Simulation summary

When one Se atom on free-standing graphene with a divacancy whose 4 rim atoms are replaced by N (at the transition state for passing through) is calculated with r2SCAN+rVV10 (remark: the top is no saddle, but the path's highest minimum), the distance from the sheet's mid-plane is 0.09 Å, the Bader charge of Se is 1.00 e, the magnetic moment in the PAW sphere of Se is 0.06 μB, the shortest distance from the guest Se to the sheet's N is 2.00 Å, the largest displacement of an atom of the sheet is 0.29 Å and the deformation energy of the sheet is 0.79 eV. We ran r2SCAN+rVV10 on 1H-WS2 monolayer (free-standing) with two nearest-possible S vacancies on opposite faces, plus one Cl atom (where it lands) and found that its distance from the sheet's mid-plane is 1.74 Å, its Bader charge of Cl is -0.53 e, its magnetic moment in the PAW sphere of Cl is 0.00 μB, its shortest distance from the guest Cl to the sheet's W is 2.44 Å, its largest displacement of an atom of the sheet is 0.22 Å and its net spin moment is 1 μB.